DFT results

O vacancy with added N near the amorphous Al2O3/amorphous InGaZn4O7 interface, z = 0.1 Å into amorphous Al2O3, with z = 0 at interface 1 / hybrid DFT (HSE06) (remark: one site in one model; the glass itself may hold the carrier; a lower electronic state wasn't relaxed; includes a wider rearrangement of the stack; this method missed its lab check) / thermodynamic transition level ε(+3/+2) relative to the valence band maximum of amorphous InGaZn4O7 0.66 eV
O vacancy with added N near the amorphous HfO2/amorphous InGaZn4O7 interface, z = 0.9 Å into amorphous InGaZn4O7, with z = 0 at interface 2 / hybrid DFT (HSE06) (remark: one site in one model; the glass itself may hold the carrier; includes a wider rearrangement of the stack; this method missed its lab check) / thermodynamic transition level ε(+4/-1) relative to the valence band maximum of amorphous InGaZn4O7 2.16 eV